r²SCAN+rVV10 predicts that orthorhombic MgSiN$_2$(010) with a trigonal GaPO$_4$(10$\bar{1}$0) overlayer has a work of separation of 1.49 J/m², a shortest distance across of 1.68 Å and an interface dipole of 2.12 eV.

r²SCAN with HSE06 band edges predicts that a TiSi$_2$/InAlAs$_2$(110) Schottky contact (remark: this method failed a lab check: a barrier's change between two contacts on one III–V crystal; this method failed a lab check: a barrier's change between two nitrides or other such compounds on Si or Ge) has an electron barrier of 0.544 eV and a hole barrier of 0.816 eV.

r²SCAN+rVV10 gives Immm Sr2PdO3(001) on P-3m1 HfS2(0001) a work of separation of 0.512 J/m², a shortest distance across of 3.10 Å and an interface dipole of -1.97 eV.

r²SCAN+rVV10 predicts that monoclinic As$_2$S$_3$(010) with a cubic CsAu(110) overlayer has a work of separation of 0.491 J/m², a shortest distance across of 2.89 Å and an interface dipole of -1.27 eV.

r²SCAN+rVV10 gives monoclinic MgV$_2$O$_6$(001) with a TiO$_2$(101) (P4$_2$/mnm) overlayer a work of separation of 1.10 J/m², a shortest distance across of 1.76 Å and an interface dipole of 1.20 eV.

r²SCAN+rVV10 predicts that rock-salt MgO(100) with a cubic Fe(100) overlayer has a shortest distance across of 2.10 Å and an interface dipole of 1.88 eV.

HSE06 + spin-orbit coupling predicts that ZnO/Mg0.125Zn0.875O on In0.3125Al0.6875N(0001) (remark: this method failed a lab check: barrier for holes) has a hole barrier from the first layer into the second of 0.100 eV.

r²SCAN+rVV10 with HSE06 band edges gives trigonal Ag$_2$BaS$_2$(0001) covered by hexagonal WC(10$\bar{1}$1) (remark: this method failed a lab check: a barrier's change between two metals on one substrate) an electron barrier of -0.103 eV and a hole barrier of 2.09 eV.

r²SCAN+rVV10 with HSE06 band edges gives Pnma YAlO3(001) on I-42d CuGaS2(110), fit 2 a valence offset (film less substrate) of -2.69 eV and a conduction offset (film less substrate) of 2.49 eV.

r²SCAN+rVV10 with HSE06 band edges predicts that cubic FeSi(110) with a chalcopyrite AgGaTe$_2$(110) overlayer has a valence offset (film less substrate) of -0.0651 eV and a conduction offset (film less substrate) of -0.462 eV.

r²SCAN+rVV10 gives P42/nmc HfO2(100) on P-4m2 InGaSb2(112) [zincblende (110)] a work of separation of 0.971 J/m², a shortest distance across of 1.82 Å and an interface dipole of -1.37 eV.

r²SCAN+rVV10 with HSE06 band edges gives mullite-type Bi$_2$Al$_4$O$_9$(001) with a cubic SrO(100) overlayer a valence offset (film less substrate) of 0.0139 eV and a conduction offset (film less substrate) of 0.929 eV.

r²SCAN+rVV10 gives rock-salt PbPo(110) with a fcc Pt(110) overlayer, fit 2 (remark: this method failed a lab check: work of separation) a work of separation of 2.54 J/m².

HSE06 + spin-orbit coupling predicts that the interface of Zn$_{0.375}$Cd$_{0.625}$Se with Cd$_{0.6875}$Mg$_{0.3125}$S$_{0.375}$Se$_{0.625}$ grown on InP(001) has an electron barrier from the first layer into the second of 0.153 eV, a hole barrier from the first layer into the second of 0.376 eV, a calculated first layer's gap of 1.62 eV and a calculated second layer's gap of 2.15 eV.

r²SCAN+rVV10 with HSE06 band edges gives R-3m NaHoS2(10-14) on I222 Ag2BaSnSe4(100), fit 2 (remark: 4f levels left out) a valence offset (film less substrate) of -1.39 eV and a conduction offset (film less substrate) of 0.845 eV.

r²SCAN+rVV10 with HSE06 band edges gives trigonal Pr$_2$O$_3$(0001) covered by orthorhombic AuSn$_4$(001) (remark: this method failed a lab check: a barrier's change between two metals on one substrate; 4f levels left out) an electron barrier of 2.43 eV and a hole barrier of 2.76 eV.

r²SCAN+rVV10 gives cubic SrTiO$_3$(100) with a L21 Co$_2$FeAl(110) overlayer, fit 3 (remark: this method failed a lab check: work of separation) a work of separation of 1.76 J/m².

r2SCAN meta-GGA gives Cu/Fe an interface energy of 0.772 J/m² and a work of separation of 3.32 J/m².

r²SCAN+rVV10 predicts that zinc-blende AlSb(110) with a cubic PbTiO$_3$(110) overlayer, fit 2 has a work of separation of 0.997 J/m², a shortest distance across of 1.75 Å and an interface dipole of -1.34 eV.

r²SCAN+rVV10 with HSE06 band edges predicts that monoclinic Te$_2$O$_5$(001) covered by hexagonal Re(0001) (remark: this method failed a lab check: a barrier's change between two metals on one substrate) has an electron barrier of 0.716 eV and a hole barrier of 2.62 eV.

r²SCAN+rVV10 gives the RuAl(110)/CaF$_2$(110) (fluorite type) interface a spacing of 2.10 Å.

r²SCAN+rVV10 predicts that a defect chalcopyrite Ga$_2$ZnTe$_4$(101) slab (space group I$\bar{4}$) has a surface energy of 0.50 J/m2.

r2SCAN meta-GGA gives MnTbSi$_2$ (space group Cmcm) (partner: Al(001), face: (0 1 0)) a work of adhesion to Al(001) by r2SCAN of 1.68 J/m² and a wetting ratio with Al(001) by r2SCAN of 0.783.

r²SCAN+rVV10 with HSE06 band edges predicts that Fm-3m Pd(100) on P4/nmm SrTiN2(001) (remark: this method failed a lab check: a barrier's change between two metals on one substrate) has an electron barrier of 0.568 eV and a hole barrier of 1.35 eV.